{"formula": "RuIr", "sg": "P4/mmm, No. 123", "xc": "PBEsol", "volume [Å³ per atom]": 13.7}
{"formula": "Zn₃S₂Te", "sg": "I4̄m2, No. 119", "xc": "r2SCAN+D3(BJ)", "mean electron mass [electron masses]": 0.17}
{"formula": "monoclinic Ba₂BiTaO₆", "case": "(100) in-plane biaxial strain of -1.5%, no out-of-plane cell relaxation", "xc": "PET-OMAD-S (machine-learned potential)", "energy relative to the unstrained cell [meV/atom]": 7.521, "mean in-plane stress, positive in tension [GPa]": -5.346}
{"formula": "ordered HfVS₁.₅Se₂.₅", "case": "two-dimensional structure", "xc": "PBEsol", "net moment [μB per atom]": 0.16}
{"formula": "ordered Ga₀.₅Al₀.₅N", "sg": "P3m1, No. 156", "case": "under biaxial strain of +1% in the (0001) plane", "xc": "PBE", "calculated band gap [eV]": 2.50}
{"formula": "WSnS₃Se", "sg": "P3m1, No. 156", "xc": "HSE06", "remark": "doubtful: the step to a band edge, which was taken from another method's bands, may not hold here", "calculated smallest direct gap [eV]": 1.741}
{"formula": "ordered In₀.₂₅Ga₀.₅Al₀.₂₅P", "sg": "Pm, No. 6", "case": "uniaxially strained by +1% along [001]", "xc": "LDA", "calculated smallest direct gap [eV]": 1.073}
{"formula": "TiV4Mo", "sg": "F-43m", "xc": "RPBE", "calculated band gap [eV]": 0.00}
{"formula": "cubic lead titanate", "sg": "Pm3̄m, No. 221", "xc": "r²SCAN", "bulk modulus [GPa]": 197, "measured": "PbTiO3 (tetragonal perovskite, P4mm): bulk modulus = 85.7 GPa (X-ray diffraction)"}
{"formula": "Sn₂HfRuO₆", "sg": "P4/mmm, No. 123", "xc": "PBEsol", "net moment [μB per atom]": 0.10}
{"formula": "Zr₆NiZn", "sg": "Pm3̄, No. 200", "case": "+1.6% [111] uniaxial strain, lateral dimensions fixed", "xc": "PET-MAD-S 1.6 (machine-learned potential)", "energy relative to the unstrained cell [meV/atom]": 2.212, "uniaxial stress, positive in tension [GPa]": 2.163}
{"formula": "inverse perovskite lithium barium fluoride", "xc": "r²SCAN", "volume [Å³ per atom]": 12.8}